Simulation summary

VFe₆Rh (P4/mmm)
functional: r2SCAN with spin–orbit coupling
MAE/V: 0.088 MJ/m³
MCA energy: 0.0077 meV per magnetic atom
μ₀H_a: 0.13 T
dimensionless magnetic hardness (κ): 0.19
theoretical maximum energy product: 163 kJ/m³

chromium monoboride (Cmcm)
functional: r2SCAN with spin–orbit coupling
MAE/V: 0.046 MJ/m³
MCA energy: 0.0048 meV per magnetic atom

Sc₆Co₅Al (Immm)
functional: r2SCAN with spin–orbit coupling
MAE/V: 0.016 MJ/m³
MCA energy: 0.0040 meV per magnetic atom

Fe₃Ni₃Pt₂ (Pmmm)
functional: r2SCAN with spin–orbit coupling
MAE/V: 2.98 MJ/m³
MCA energy: 0.31 meV per magnetic atom
μ₀H_a: 5.2 T
dimensionless magnetic hardness (κ): 1.35
theoretical maximum energy product: 410 kJ/m³

K₂EuBe₂F₈ (R3̄m)
functional: r2SCAN with spin–orbit coupling
MAE/V: 0.10 MJ/m³
MCA energy: 0.11 meV per magnetic atom

Fe6GaB2 (Immm)
functional: r2SCAN with spin–orbit coupling
MAE/V: 0.29 MJ/m³
MCA energy: 0.028 meV per magnetic atom
μ₀H_a: 0.41 T
dimensionless magnetic hardness (κ): 0.34
theoretical maximum energy product: 451 kJ/m³

Ti3Fe2Ga3 (P-62m)
functional: r2SCAN with spin–orbit coupling
MAE/V: 0.0016 MJ/m³
MCA energy: 0.0006 meV per magnetic atom

LiFeP (P4/nmm)
functional: r2SCAN with spin–orbit coupling
MAE/V: 0.077 MJ/m³
MCA energy: 0.020 meV per magnetic atom

Mn2Ru3Al (Cmmm)
functional: r2SCAN with spin–orbit coupling
MAE/V: 0.50 MJ/m³
MCA energy: 0.12 meV per magnetic atom

MnCo₅Al₄ (P4/mmm)
functional: r2SCAN with spin–orbit coupling
MAE/V: -0.13 MJ/m³
MCA energy: -0.031 meV per magnetic atom

NaGdTe2 (R-3m)
functional: r2SCAN with spin–orbit coupling
MAE/V: 0.19 MJ/m³
MCA energy: 0.15 meV per magnetic atom

YFe₄Si₂ (Pnnm)
functional: r2SCAN with spin–orbit coupling
MAE/V: 0.0069 MJ/m³
MCA energy: 0.0011 meV per magnetic atom